* crystalline NbRe on amorphous ZrO2: r2SCAN (remark: a learned potential made the glass; this method failed its lab check) WF_eff 3.919 eV
* a-SiO2 with a Bi3Ti overlayer: r2SCAN (remark: a learned potential made the glass) WF_eff 4.058 eV, vacuum work function of the separated metal slab 4.104 eV, W_sep (unrelaxed) 0.043 J m-2
* crystalline Ta3WC4 on amorphous HfSiO4: r2SCAN (remark: a learned potential made the glass; this method failed its lab check) WF_eff 4.298 eV
* crystalline CuNb on amorphous HfSiO4 with 4.5 O/nm² between them: r2SCAN (remark: a learned potential made the glass; this method failed its lab check) WF_eff 4.614 eV
* a-SiO2 with a Ta3Mn overlayer: r2SCAN (remark: a learned potential made the glass) WF_eff 3.953 eV, vacuum work function of the separated metal slab 3.832 eV
* a-HfO2 with a crystalline Cd3Pd overlayer: r2SCAN (remark: a learned potential made the glass; this method failed its lab check) WF_eff 4.104 eV
* largely disordered Cd3Al on amorphous Al2O3 with 4.5 O/nm² between them: r2SCAN (remark: a learned potential made the glass; this method failed its lab check) WF_eff 4.396 eV
* a-HfO2 with a largely disordered NiZr overlayer, with 2 interfacial O atoms per nm²: r2SCAN (remark: a learned potential made the glass; this method failed its lab check) WF_eff 3.612 eV
* a-HfO2 with a crystalline NiRu overlayer, with 7 interfacial O atoms per nm²: r2SCAN (remark: a learned potential made the glass; this method failed its lab check) WF_eff 5.503 eV
* a-ZrO2 with a crystalline Mo3Ta overlayer, with 2 interfacial O atoms per nm²: r2SCAN (remark: a learned potential made the glass; this method failed its lab check) WF_eff 3.889 eV
* Pt3Nb on amorphous ZrO2: r2SCAN (remark: a learned potential made the glass; this method failed a lab check: effective work function on HfO₂) WF_eff 4.645 eV
* a-ZrO2 with a crystalline Ti3AlN4 overlayer, with 4.5 interfacial O atoms per nm²: r2SCAN (remark: a learned potential made the glass; this method failed its lab check) WF_eff 4.588 eV
* a-HfO2 with a Tc3Pt overlayer: r2SCAN (remark: a learned potential made the glass; this method failed a lab check: effective work function on HfO₂) WF_eff 4.315 eV
* a-Al2O3 with a crystalline ScY overlayer: r2SCAN (remark: a learned potential made the glass; this method failed its lab check) WF_eff 3.459 eV
* Ru3Cr on amorphous Al2O3: r2SCAN (remark: a learned potential made the glass; this method failed a lab check: effective work function on HfO₂) WF_eff 4.410 eV
* a-Al2O3 with a crystalline Ti3ZrN4 overlayer, with 4.5 interfacial O atoms per nm²: r2SCAN (remark: a learned potential made the glass; this method failed its lab check) WF_eff 4.820 eV
* NiSc on amorphous HfO2: r2SCAN (remark: a learned potential made the glass; this method failed a lab check: effective work function on HfO₂) WF_eff 3.375 eV
* a-HfO2 with a CoSi overlayer: r2SCAN (remark: a learned potential made the glass; this method failed a lab check: effective work function on HfO₂) WF_eff 4.051 eV
* a-HfO2 with a crystalline TaTiN2 overlayer, with 2 interfacial O atoms per nm²: r2SCAN (remark: a learned potential made the glass; this method failed its lab check) WF_eff 4.062 eV
* a-HfO2 with a crystalline Ti3NbC4 overlayer, with 2 interfacial O atoms per nm²: r2SCAN (remark: a learned potential made the glass; this method failed its lab check) WF_eff 3.677 eV
* a-ZrO2 with a crystalline ReZr overlayer, with 2 interfacial O atoms per nm²: r2SCAN (remark: a learned potential made the glass; this method failed its lab check) WF_eff 3.523 eV
* IrNi on amorphous HfO2: r2SCAN (remark: a learned potential made the glass; this method failed a lab check: effective work function on HfO₂) WF_eff 4.575 eV
* a-Al2O3 with a crystalline Zr3TiN4 overlayer, with 4.5 interfacial O atoms per nm²: r2SCAN (remark: a learned potential made the glass; this method failed its lab check) WF_eff 4.757 eV
* crystalline Ta3WN4 on amorphous HfO2 with 4.5 O/nm² between them: r2SCAN (remark: a learned potential made the glass; this method failed its lab check) WF_eff 5.132 eV